{"formula": "wz-BeO with a cation-site Mg concentration of 41.7%", "case": "0 GPa, Be28Mg20O48 quasirandom supercell, single configuration", "xc": "HSE06 on r2SCAN+rVV10 geometries", "remark": "this method missed its lab check", "calculated electronic band gap (counting any defect levels) [eV]": 6.52}
{"formula": "CH3OH(a) → CH3(a) + OH(a) on oxygen-precovered ruthenium (10-15) at 8.9 O nm⁻²", "case": "cell cross-section 1.35 nm^2", "xc": "harmonic transition-state theory on r2SCAN+rVV10//rev-vdW-DF2", "remark": "the same calculation in rev-vdW-DF2 missed its lab check on clean surfaces' barriers; the search may have missed a lower arrangement of the layer", "log₁₀ of the forward rate constant kf (s⁻¹) at 200 °C": -6.6, "log₁₀ of the forward rate constant kf (s⁻¹) at 300 °C": -3.1, "log₁₀ of the forward rate constant kf (s⁻¹) at 400 °C": -0.6, "log10 of the unblocked reaction probability per gas-surface encounter at 300 °C (no blocking by the layer)": -9.0}
{"formula": "amorphous In-Ga-Zn oxide (In:Ga:Zn = 1:1:2)", "case": "Ga atom (bonded to 4 O; 3.84 Å from the defect) at an O vacancy (charge +2; the missing O was bonded to 4 Zn; nearest metals Zn at 2.2 Å, Zn at 2.5 Å, Zn at 2.6 Å, Ga at 3.3 Å and Ga at 3.6 Å)", "xc": "LAK on r2SCAN geometries", "remark": "such values missed their lab check; a learned potential made the glass", "⁷¹Ga quadrupole coupling constant (C_Q) [MHz]": -12.5}
{"formula": "antipolar Pbca phase of ZrO2 with 6.25% cation-site Y and 3.12% anion-site H substitution", "case": "0 GPa, Zr30Y2O62H2 quasirandom supercell, single configuration", "xc": "DFT (r2SCAN)", "remark": "not checked against measurements", "energy difference from the polar Pca2_1 phase, E − E(Pca2_1) [meV per formula unit]": -6.4}
{"formula": "AlN in the flat-layer P6_3/mmc-type hexagonal structure (planarity imposed), with Ca on 16.7% and Hf on 16.7% of cation sites", "case": "in-plane lattice fixed to that of wurtzite (0001) at +1% biaxial strain, one Al32Ca8Hf8N48 special quasirandom structure", "xc": "DFT (LDA)", "remark": "not checked against measurements", "energy difference from the wurtzite film, E − E_film(wurtzite) [meV per formula unit]": 210.2}
{"formula": "bare anatase TiO2(101)", "case": "reaction Ti(CH3COO)2* + CH3COOH(g) → Ti(CH3COO)3* + H* (on O) at a top Ti atom (originally bonded to 5 O), 1.55 nm^2 surface supercell", "xc": "rev-vdW-DF2//r2SCAN+rVV10", "remark": "not checked against measurements; a state may be metastable", "reaction energy of the ligand uptake step [eV]": -0.89}
{"formula": "Ge-substituted anatase TiO2 (I41/amd) ([Ge] = 9.1×10²⁰ cm⁻³, 3.12% of Ti sites)", "case": "periodic neutral impurities, r2SCAN lattice of the undoped host, spin-orbit coupling neglected", "xc": "TASK on r2SCAN geometries", "remark": "the same calculation in HSE06 missed its lab check", "calculated Δ(EC − EV) on doping for the host-like band edges [eV]": 0.038}
{"formula": "single N adatom on clean GaAs(110)", "xc": "DFT-PBEsol", "remark": "the same calculation in r2SCAN+rVV10 missed its lab check on barriers; the adatom is metastable, as it's lower once it enters or rearranges the surface; it may sink or react before it hops", "activation energy for adatom hopping along the easiest direction [eV]": 0.960, "adatom migration barrier for hopping in the second most favourable direction [eV]": 1.868}
{"formula": "thermal ALD of RuSi on Ru/Si-terminated CsCl-type RuSi(110) from RuCp2, then SiCl4, then H2", "case": "doses: 10 Pa for 2 s then 100 Pa for 10 s then 100 Pa for 10 s, with 5 s purges", "xc": "a mean-field microkinetic model on RPBE//rev-vdW-DF2 (worse than guessing on published processes)", "remark": "this model missed its lab check; growth from the precursor alone may be false; the model has no sink for the precursor's carbon, so any that stays limits growth; no growth of RuSi; that may be false, as this functional puts deposition too far uphill", "net Ru GPC at 400 °C [atoms/nm²]": 0.00, "net Si GPC at 400 °C [atoms/nm²]": 0.00}
{"formula": "amorphous In-Zn-O with In:Zn = 1:2", "case": "O atom (bonded to 2 In and 2 Zn; 3.11 Å from the defect) at an O vacancy holding one H (charge -1; as H on metal; the missing O was bonded to 4 Zn; nearest metals Zn at 1.6 Å, Zn at 1.6 Å, Zn at 1.8 Å, Zn at 2.1 Å and Zn at 3.3 Å)", "xc": "HSE06 on r2SCAN geometries", "remark": "such values missed their lab check; a learned potential made the glass; it may ionize in a larger cell; metals trap two of the electrons, and in HSE06 such forms are almost never as stable as charge +1", "¹⁷O NMR quadrupolar coupling parameter C_Q [MHz]": -2.20}
{"formula": "ordered In0.25Al0.75P", "sg": "P-43m", "case": "Fe_In center, ordered alloy", "xc": "hybrid DFT (HSE06)", "remark": "this method missed its lab check on levels", "emission bandwidth at 300 K for electron capture by a center of charge 0 [eV]": 0.23}
{"formula": "substitutional N on the O site in amorphous In-Ga-O (In:Ga = 1:5)", "case": "site-averaged value", "xc": "hybrid DFT (HSE06)", "remark": "a learned potential made the glass; not checked against measurements, and a related check on crystals missed; a single hole may be bound too weakly", "(+/0) charge transition level below the CBM [eV]": 1.28, "(0/−) charge transition level below the CBM [eV]": 1.14, "(+/0) charge transition level above the VBM [eV]": 1.86, "(0/−) charge transition level above the VBM [eV]": 2.01}
{"formula": "isolated slab with 6 metal-atom layers built from bulk antipolar Pbca Hf0.5Zr0.5O2 in the (100) orientation", "case": "planes indexed in a 10.0 × 5.2 × 5.1 Å lattice, alternating hafnium and zirconium planes, oxygen adatoms bound as peroxide at 1 per 27 Å² on each face", "xc": "HSE06 on r2SCAN+rVV10 geometries", "remark": "not checked against measurements; the k-mesh can miss a band edge", "bulk-referenced electron affinity (average of the two surfaces) [eV]": 2.98}
{"formula": "W (tungsten)", "sg": "Im-3m", "case": "(533) slab, miscut from (211), without reconstruction", "xc": "DFT-PBEsol", "remark": "not checked against measurements", "surface energy [J/m²]": 3.89, "observed": "W (Im-3m): mean surface energy = 2.9 J/m² (crystal-vapor)"}
{"formula": "cubic diamond (Fd-3m) with 0.781% substitution of C by Bi (dopant density 1.4×10²¹ cm⁻³)", "case": "periodic neutral impurities, r2SCAN lattice of the undoped host, spin-orbit coupling neglected", "xc": "LAK on r2SCAN geometries", "remark": "not checked against measurements; its carriers are neither clearly free nor bound", "calculated Δ(EC − EV) on doping for the host-like band edges [eV]": -0.362}
{"formula": "the gas-phase ion-pair formation e⁻ + Cr(C2Me2)(CO)4 → Cr(CO)4⁻ + MeC≡CMe⁺ + e⁻", "case": "C2Me2: 2-butyne", "xc": "PBE0-D3(BJ)//ωB97X-D3(BJ)", "remark": "not checked against measurements", "reaction threshold energy from thermochemistry at 0 K [eV]": 9.43}